## Nb3GaC2 (P63/mmc)
r2SCAN results
lightness (L*): 82
CIE 1976 a* coordinate: -1
CIELAB b*: 7
C*$_{ab}$: 7

## monoclinic FeCo$_{5}$ (C2/m)
r2SCAN results
density of states at the Fermi energy: 0.75 per eV per atom

## Ca2Ni3CuP4 (P-4m2)
r2SCAN results
elastic constant C$_{11}$: 190 GPa
elastic constant C$_{12}$: 73.2 GPa
elastic constant C$_{13}$: 88.4 GPa
elastic constant C$_{33}$: 206 GPa
elastic constant C$_{44}$: 72.9 GPa
elastic constant C$_{66}$: 45.3 GPa

## orthorhombic La$_{2}$CrO$_{5}$ (Pnma)
r2SCAN+U results
mean La Bader volume: 18.8 Å^3
mean Cr Bader volume: 8.0 Å^3
mean O Bader volume: 15.0 Å^3